Calculated properties

## bixbyite Y2O3, N–Ca complex (NO–CaY), charge +2, spin 1, on the Y site with 6 O at a mean 2.28 Å, about C1 symmetry, nucleus: Y with 6 O at 2.13 to 2.62 Å, 3.37 Å from the atom with the most spin
PBEsol on HSE06 geometries results
N↑ − N↓ in the atom's Voronoi cell: 0.008 electrons

## non-crystalline In–Ga–Zn oxide with [In]:[Ga]:[Zn] = 1:4:1, O atom (bonded to 2 Ga and 1 Zn; 3.19 Å from the defect) at an O vacancy holding one H (charge -1; as H on metal; the missing O was bonded to 3 Ga and 1 Zn; nearest metals Ga at 1.5 Å, Ga at 1.8 Å, Zn at 2.2 Å, Ga at 2.4 Å and Zn at 3.4 Å)
LAK on r2SCAN geometries results
remark: such values missed their lab check; a learned potential made the glass; it may ionize in a larger cell; metals trap two of the electrons, and in HSE06 such forms are almost never as stable as charge +1
electric quadrupole coupling constant C_Q of the O-17 nucleus: 3.77 MHz

## hydroxylated m-HfO2(001) slab with 7.6 bridge-bonded OH per nm² of surface, surface O atom (bonded to 2 Hf, and to N of the adsorbate; accepting an H bond from O; 0.2 Å below the adsorbate-free surface's top heavy atom) beside reacted NF3 (split into NO (with O from the slab, on O) and 3 × F (on Hf)), adsorbed at a surface density of 0.95 × 10¹⁴ per cm²
r2SCAN ΔSCF on r2SCAN+rVV10 geometries results
remark: its lab check passed, but had no case like this; other products may be lower
ΔBE_initial(O 1s) vs. substrate peak: 1.33 eV

## cubic diamond (C), C–Sn complex (C_i–Sn_C), charge +1, Cs symmetry, local vibrational mode: the 2nd highest of 4 found about its light atoms
DFT-r2SCAN results
remark: the defect has a further local mode, which wasn't calculated
harmonic isotope shift ν(¹³C) − ν(¹²C) for substitution of the defect C atom: -32.8 cm⁻¹

## clean (001) surface of monoclinic WO3, ordered monolayer of the phosphonic acid C7H9O3P (R-PO(OH)2 → RPO3H* + H*, R = benzyl, H* on a surface anion)
optB88-vdW on rev-vdW-DF2 geometries results
remark: not checked against measurements; a small difference, which magnifies errors; at one density or more, protons moved, so the layer isn't quite the equation's product
ΔE_rxn per additional molecule for a coverage change from 1.84 to 3.69 nm⁻² (exothermic if negative): -2.7 eV

## single O atom inserted into amorphous Ti47N33O20, before zero-point correction, for one supercell, atom in its lowest-energy position 1.94 Å, 1.99 Å and 2.12 Å from three nearby Ti atoms
DFT-r2SCAN results
remark: not checked against measurements; the glass itself settled at a site, which makes this unsure; a cell of the glass isn't fully settled; a most stable site has a host atom moved to another place, and a lower one may have been missed; a learned potential made the glass
solution energy E_s per dissolved atom at the energetically preferred site, from O2 gas (spin S = 1): -4.65 eV

## β-Si3N4(0001) surface with 6.0 NH2/nm² and 6.0 NH/nm², one impact of a neutral 50 eV Ar atom, incident along the normal, on a line that passes 1.55 Å from H 0.1 Å above the top and 0.40 Å from H 0.8 Å below the top, slab at 0 K, depths below the host's highest atom, negative above it
r2SCAN molecular dynamics results
remark: one trajectory, not a mean
projectile depth after 23.1 fs: 0.50 angstrom
projectile depth after 30.2 fs: 1.09 angstrom
projectile depth after 65.7 fs: 1.76 angstrom
projectile depth after 105.5 fs: 0.64 angstrom
projectile depth after 146.9 fs: -1.18 angstrom
projectile depth after 171.7 fs: -2.35 angstrom

## α-cristobalite SiO2(101) surface with 4.9 single silanol groups per nm², band of the antisymmetric C-H stretch of CH3 bonded to Mo (one mode per cell) at the reacting site after the step O-MoCl4* + AlMe3 → O-MoMeCl3* + AlMe2Cl (earlier: MoCl5 binds at O-H and loses Cl as HCl), 1.6 nm² per periodic cell
rev-vdW-DF2 results
remark: the product may have lower forms
mean bond distance of the stretching bonds: 1.098 angstrom

## surface dissociation of AlH2(acac)* into AlH2* and acac* on Al-terminated Ni2Al3(10-11), acac: acetylacetonate
r2SCAN+rVV10//rev-vdW-DF2 results
remark: this method puts whole depositions too far uphill; a bond is so stretched that an adsorbate may be little more than its pieces
reaction energy with each species adsorbed separately: 0.36 eV

## uncoated hexagonal La2O3 (0001), ordered monolayer of the sulfonic acid C18H38O3S (R-SO3H → RSO3* + H*, R = octadecyl, H* on a surface anion)
BEEF-vdW on rev-vdW-DF2 geometries results
remark: this kind of calculation missed its lab check; at one density or more, includes a rearrangement of the surface
molecular areal density of lowest energy per molecule (candidates 2.99, 3.74 and 4.99): 3.74 molecules/nm²

## gaseous MgH(OEt), name: ethoxohydridomagnesium
binary-encounter-Bethe (BEB) theory on G0W0 levels//ωB97X-D3(BJ) results
remark: not checked against measurements
total electron ionization cross section at 70 eV: 11.3 Å²
total electron ionization cross section at 100 eV: 10.8 Å²
total electron ionization cross section at 200 eV: 8.47 Å²
total electron ionization cross section at 500 eV: 4.92 Å²
total electron ionization cross section at 1000 eV: 2.97 Å²

## W(110) (clean surface), surface W atom (bonded to 10 W, and to F of the adsorbate; level with the adsorbate-free surface's top heavy atom; one of 8 alike) beside the adsorbed product of the step WF4* → WF3* + F* (earlier: WF6 dissociates at its bond to F, then the fragment gives F to the face), adsorbed at a surface density of 0.88 × 10¹⁴ per cm²
r2SCAN+rVV10 results
remark: the product may have lower forms
lower end of the W–W bond-length range: 2.66 angstrom
d_max(W–W): 3.26 angstrom
interatomic distance of the W-F bond (substrate to adsorbate): 2.11 angstrom

## hydroxylated (0001) surface of α-Al2O3 at a bridging OH coverage of 15.3 nm⁻², band of the Hf-O stretch of O bonded to two Al and Hf (mixed with the Al-O stretch of O bonded to two Al and Hf; one mode per cell) at the reacting site after the step O-H* + HfCl4 → O-HfCl3* + HCl, 1.4 nm² per periodic cell
DFT-PBEsol results
remark: not checked against measurements; the product may have lower forms
IR intensity per cell with the field normal to the surface: 100 km/mol

## amorphous Ga-Zn-O with Ga:Zn = 5:1, Ga atom (neighbours O at 1.87, 1.87 and 1.95 Å; H at 1.56 Å; nearest metal Ga at 3.03 Å; 1.56 Å from the defect) at an O vacancy holding one H (charge +1; as H on metal; the missing O was bonded to 2 Ga and 1 Zn; nearest metals Ga at 1.8 Å, Ga at 2.2 Å, Zn at 2.4 Å, Ga at 2.9 Å and Ga at 3.1 Å)
DFT-r2SCAN results
remark: such values missed their lab check; a learned potential made the glass
⁷¹Ga quadrupole coupling constant (C_Q): -23.0 MHz
quadrupolar asymmetry: 0.63

## amorphous Ga-Zn-O with Ga:Zn = 1:1, O atom (bonded to 2 Ga and 1 Zn; to 1 Ga and 2 Zn without the defect; 1.91 Å from the defect) at an O vacancy (charge +2; the missing O was bonded to 3 Ga; nearest metals Ga at 1.8 Å, Ga at 2.2 Å, Ga at 2.5 Å, Zn at 2.9 Å and Zn at 3.8 Å)
LAK on r2SCAN geometries results
remark: such values missed their lab check; a learned potential made the glass; includes a lasting rearrangement of the glass
electric quadrupole coupling constant C_Q of the O-17 nucleus: 4.26 MHz

## gaseous PdMe2(PMe3)⁺, doublet, rearranged, cation of: dimethyl(trimethylphosphine)palladium
ωB97X-D3(BJ) results
shortest Pd–C distance: 2.514 angstrom
d(Pd–P): 2.250 angstrom

## amorphous In-Ga-Zn oxide (In:Ga:Zn = 2:1:1), In atom (bonded to 6 O; 3.20 Å from the defect) at interstitial H (charge +1; as a hydroxyl; nearest metals In at 2.5 Å, In at 2.5 Å, Ga at 2.5 Å, Ga at 2.5 Å and In at 2.9 Å)
DFT-r2SCAN results
remark: not checked against measurements; a learned potential made the glass; without the cell's charged background, about 0.2 eV higher per unit of positive charge; with the core hole its sign may differ
initial-state contribution to the In 1s binding energy shift from the average over In atoms in the defect-free film: 0.30 eV
In 1s binding energy shift without final-state effects, relative to the same atom in the absence of the defect: 0.01 eV

## cubic Sc2O3, Zr–N complex (ZrSc–NO), q = -2, 6-fold coordinated Sc site, host Sc–O bond lengths 2.08–2.16 Å
DFT-r2SCAN results
atoms-in-molecules (AIM) charge of one oxygen atom 2.2 Å from the defect's center: -1.38 e
atoms-in-molecules (AIM) charge of one oxygen atom 2.3 Å from the defect's center: -1.37 e
atoms-in-molecules (AIM) charge of one oxygen atom 2.4 Å from the defect's center: -1.38 e
atoms-in-molecules (AIM) charge of one scandium atom 2.4 Å from the defect's center: 2.02 e
atoms-in-molecules (AIM) charge of one scandium atom 2.5 Å from the defect's center: 2.02 e
atoms-in-molecules (AIM) charge of one scandium atom 2.6 Å from the defect's center: 2.03 e

## a shorted capacitor of polar (Pca21) Hf0.5Zr0.5O2 (001) between Zr(0001) electrodes, 8 cation planes thick, ordered alloy, hcp Zr strained to fit the film, abrupt single-domain model, polarization counted from cubic fluorite, polarized from bottom to top, with one O moved from the film's outermost layer into the electrode at the top interface, one per 79 Å², neutral cell, planes counted from the interface that the polarization points away from
r2SCAN+rVV10 results
remark: not checked against measurements; the electrode is strained by up to 6.6%; an electrode reconstructed
Bader charge averaged over the cations in cation plane 1: 2.22 e
Bader charge averaged over the cations in cation plane 2: 2.66 e
Bader charge averaged over the cations in cation plane 3: 2.67 e
Bader charge averaged over the cations in cation plane 4: 2.67 e
Bader charge averaged over the cations in cation plane 5: 2.67 e
Bader charge averaged over the cations in cation plane 6: 2.67 e

## Cu_i near the SiO2/Si(001) interface in model 2, 2.7 Å into the Si from interface 1, bonded to 1 O + 6 Si at charge +1, bonded to 1 O + 1 Si at charge -1
TASK results
remark: one site in one model; a metastable level in HSE06
+1/0 trap level above the silicon valence band edge: 0.89 eV

## the aqueous oxidation of the Si-Ge bond of Si(OH)3-GeH3 (a cluster model of SiGe) by ClO⁻, 3 further explicit waters, etchant at 1 mol/L, one-step oxidation
LC-ωPBE-D3(BJ)/SMD//B3LYP-D4 results
remark: this method missed its lab check; the change with temperature is unreliable; only the oxidant's O transfer was searched, and its Cl transfer may be much faster; ωB97M-V's barriers for Ge and SiGe are far above those from measured etch rates
decadic logarithm of the Eyring–Polanyi rate per bond in s⁻¹ at 80 °C with etchant at 1 mol dm⁻³: 4.5

## Ru(hfac)2(CO)2 adsorbed on Ru(0001) precovered with 23.9 B per nm², 1.59 nm² cell, hfac: hexafluoroacetylacetonate
r2SCAN+rVV10//rev-vdW-DF2 results
remark: the same calculation in rev-vdW-DF2 missed its lab check on clean surfaces; the search may have missed a lower arrangement of the layer; the clean surface was searched harder than the layer
shift in adsorption energy vs. the clean surface (positive if weaker): 3.10 eV

## rock salt MgO, vacancy–N complex (VO–NO), charge 0, spin 1/2, about C2v symmetry, nucleus: O with 6 Mg at 2.08 to 2.14 Å, 2.08 Å from the atom with the most spin, mean of 2 alike
DFT-HSE06 results
¹⁷O HFC principal value A_ii (lowest in magnitude): -11.8 MHz
¹⁷O A-tensor eigenvalue of intermediate magnitude: -11.9 MHz
largest-magnitude principal value of the ¹⁷O hyperfine tensor: -20.2 MHz
core-polarisation term of the isotropic ¹⁷O HFCC: 1.97 MHz

## clean (110)-oriented GaAs surface, reaction Ga(CH3)3(g) → Ga(CH3)2* + CH3* (dissociative adsorption; Ga(CH3)2 goes to the As atom and CH3 to the In atom) at two bonded surface atoms (bare In and bare As), in-plane supercell area 1.35 nm²
HSE06-D3(BJ)//r2SCAN+rVV10 results
remark: not checked against measurements; the adsorbed state is at another site
energy of adsorption before reaction, with negative values for bound states: -1.14 eV

## gaseous IrO2Cl2, name: dichlorodioxoiridium
binary-encounter-Bethe (BEB) theory on Hartree-Fock orbitals with an ωB97M-V threshold results
remark: not checked against measurements; its ionization threshold is unsure
total electron ionization cross section at 12 eV: 0.123 Å²

## interfacial diffusion of Pb at the Rh(111)/α-Al2O3(0001) coincidence interface with Al termination, lattices matched 3:1 by surface cells, in-plane rotation 30°, Al2O3 lattice strained to fit by -2.2% and -2.2%
RPBE results
remark: the same calculation in r2SCAN missed its lab check; an idealized interface; the cell's two interfaces act on each other across the thin layer
substitutional Pb energy relative to the most stable Pb site there: 0.00 eV
energy of the Pb–vacancy complex on Rh sites above the most stable Pb configuration there: 0.32 eV

## a free-standing (100) film of 8 cation layers cut from tetragonal (P42/nmc) Hf0.5Zr0.5O2, indexed on a 3.6 × 3.6 × 5.2 Å cell, Hf and Zr in alternate planes, with 3 × (O replaced by 2 F) on each face per 37 Å² cell
r2SCAN on r2SCAN+rVV10 geometries results
remark: not checked against measurements; it may have no barrier to the lower form; only metastable
vacuum-level difference ΔE_vac between the two sides (absolute value): 0.10 eV

## thermal atomic layer deposition of molybdenum on Mo(110) from alternating pulses of MoO2Cl2 and AlH3(N(CH3)3), doses: 10 Pa for 2 s then 100 Pa for 10 s, with 5 s purges
a mean-field microkinetic model on optB88-vdW//rev-vdW-DF2 (worse than guessing on published processes) results
remark: this model missed its lab check; saturation is unsure, as dense layers rebuild the surface; the cycles deposit an excess of the co-reactant's metal, with solid Al2O3 favoured; the co-reactant alone keeps depositing its own metal; not yet steady
net growth per cycle (GPC) of Mo at 400 °C: 0.00 atoms/nm²

## reaction Cu(dmap)2* → Cu(CH3N(CH3)CH2CH(CH2)O)(dmap)* + H* on Al-terminated θ-CuAl2(001) precovered with 16.4 H per nm², 1.83 nm² cell, dmap: 1-dimethylamino-2-propoxide
RPBE//rev-vdW-DF2 results
remark: the barrier may be far too high, as the path may not begin at the reactant's lowest pose; the surface itself rearranges; the layer rearranges into a higher form than its reference, and a lower one may exist; may include a further rebuilding of the surface
apparent activation energy relative to the gas-phase reactant: 2.65 eV
change in transition-state energy from the clean surface, with both energies relative to the gas: 3.51 eV

## amorphous In-Zn-O with In:Zn = 2:1, In atom (bonded to 5 O; 3.59 Å from the defect) at an O vacancy (charge +2; the missing O was bonded to 3 In and 1 Zn; nearest metals In at 2.3 Å, In at 2.5 Å, In at 2.6 Å, In at 2.8 Å and Zn at 2.9 Å)
HSE06 on r2SCAN geometries results
remark: such values missed their lab check, which had only other elements; a learned potential made the glass; includes a lasting rearrangement of the glass; the sign means little, as η is near 1
C_Q(¹¹⁵In): 172 MHz

## tetragonal Hf0.5Zr0.5O2 in P42/nmc with La at 6.25% and Gd at 6.25% of the cation sites and O vacancies at 3.12% of the O sites for charge neutrality, 0 GPa, Hf14Zr14La2Gd2O62 quasirandom supercell, single configuration
DFT-HSE06 results
remark: the same calculation in r2SCAN+rVV10 missed its lab check; the tetragonal cell is distorted, and is tetragonal only on average
tr(ε^S)/3 (static, relative): 37.4
smallest principal component of the clamped static dielectric tensor: 23.8
ε_2^S (static, ε_1^S ≤ ε_2^S ≤ ε_3^S, principal values): 41.7
largest principal static dielectric constant at fixed strain: 46.8

## wurtzite AlN [#186], vacancy–Ga complex (VAl–GaAl), charge -2, spin 1/2, about Cs symmetry, nucleus: Al with 4 N at 1.86 to 1.90 Å, 1.86 Å from the atom with the most spin, mean of 2 alike
PBEsol on HSE06 geometries results
²⁷Al nuclear quadrupole coupling constant (NQCC): 3.64 MHz
N↑ − N↓ in the atom's Voronoi cell: 0.002 electrons